Computed values

Formula  Space group  Case  Functional  Remark  Vacuum work function [eV]
Mo<sub>2</sub>Sc<sub>2</sub>C<sub>3</sub>(0 0 1) surface  No. 12  d<sub>slab</sub> = 10.3 Å  LDA  -  3.86
AlIn<sub>2</sub>N<sub>3</sub>(11-20) surface  No. 164  d<sub>slab</sub> = 9.4 Å  SG4  -  4.42
PdNb  -  (100)-oriented slab, thickness: approx. 9 Å, indexing: ordered cell, substitution: Ta for outermost Nb  LDA  -  4.83
Co<sub>3</sub>MoTi<sub>4</sub>(1 1 0) surface  No. 123  d<sub>slab</sub> = 8.5 Å  HSE06  -  4.30
Ni2CuAl5  R3m  (11-20) surface, 4.2 Å film  HSE03  -  4.38
PtLaGe<sub>3</sub>(1 0 0) surface  No. 107  d<sub>slab</sub> = 9.0 Å  r2SCAN+SOC  -  3.88
Ni<sub>2</sub>PdPt  -  (11-20)-oriented slab, ~8 Å thick, outermost Pd replaced by Co  HSE06  -  4.37
MoVPtSe<sub>6</sub>  No. 8  2D form, number of layers: 1  vdW-DF-cx  -  5.50
Mo<sub>2</sub>W<sub>3</sub>Ta<sub>3</sub>(0 1 0) surface  No. 71  d<sub>slab</sub> = 11.3 Å  HSE06  -  4.91
AlRh<sub>2</sub>Ta(1 1 0) surface  No. 123  d<sub>slab</sub> = 4.1 Å  r²SCAN  -  4.50
AuO(1 1 0) surface  No. 14  d<sub>slab</sub> = 7.8 Å  LDA  -  6.64
Sn<sub>2</sub>Ta(1 0 0) surface  No. 70  d<sub>slab</sub> = 4.2 Å  HSE06  -  4.12
InZr<sub>6</sub>C(11-20) surface  No. 148  d<sub>slab</sub> = 8.5 Å  HSE06  -  3.42
ReMoS<sub>3</sub>Se  No. 10  2D form, layer count 4  rVV10  -  4.47
SnPt<sub>2</sub>Y(10-10) surface  No. 194  d<sub>slab</sub> = 3.9 Å  PBEsol  -  3.88
CaYPt2  P4/mmm  (110) surface, 9.8 Å film  HSE06  -  3.11
Fe<sub>6</sub>MnGe<sub>6</sub>(10-11) surface  No. 191  d<sub>slab</sub> = 7.5 Å  r²SCAN  doubtful  4.50
Nb2AuC  R3m  (11-20) surface, 9.4 Å film  HSE06  -  3.39
TlFe<sub>2</sub>S<sub>2</sub>(1 0 0) surface  No. 139  d<sub>slab</sub> = 7.3 Å  r²SCAN  -  4.29
GdPt2In  P63/mmc  (10-10) surface, 3.9 Å film  PBEsol  -  3.69
Ag<sub>2</sub>Pd<sub>3</sub>Pt  -  (001)-oriented slab, thickness: approx. 8 Å, indexing: ordered cell, substitution: Au for outermost Ag  MS-B86bl  -  5.02
IrBa<sub>2</sub>O<sub>6</sub>(1 1 0) surface  No. 225  d<sub>slab</sub> = 11.4 Å  HSE06  -  5.45
BiPd<sub>2</sub>Sr(0 1 0) surface  No. 33  d<sub>slab</sub> = 9.7 Å  PBEsol  -  3.62
Mn<sub>2</sub>Nb Laves phase(10-10) surface  -  d<sub>slab</sub> = 8.2 Å  r²SCAN  -  4.19
Sr2RhGa6  -  (10-10) film, about 10 Å thick (on the ordered crystal's own axes), with Sn for the outermost Ga  EV93  -  2.76
AgPdY<sub>2</sub>(1 1 0) surface  No. 123  d<sub>slab</sub> = 19.8 Å  v2-sregTM  -  3.35
WTiO<sub>3</sub>(1 0 0) surface  No. 12  d<sub>slab</sub> = 10.4 Å  SCAN+rVV10  -  4.17
Ca<sub>3</sub>Sr<sub>2</sub>Ba(1 1 0) surface  No. 123  d<sub>slab</sub> = 6.5 Å  r2SCAN+SOC  doubtful: the cells may differ in a second way, such as a distortion that only some of them made, so their differences needn't come from the stated change  2.50
PdIrHf<sub>2</sub>  -  (001)-oriented slab, thickness: approx. 9 Å, indexing: ordered cell, substitution: Ni for outermost Ir  HSE06  -  3.86
AlGa<sub>3</sub>Ca(1 0 0) surface  No. 107  d<sub>slab</sub> = 13.0 Å  LDA+SOC  -  4.10
Ga<sub>2</sub>Ir<sub>2</sub>ScMg(11-20) surface  No. 164  d<sub>slab</sub> = 4.3 Å  optB88-vdW  -  4.02
HT-PtTiGe(0 1 0) surface  No. 62  d<sub>slab</sub> = 3.9 Å  MS-PBEl  -  4.37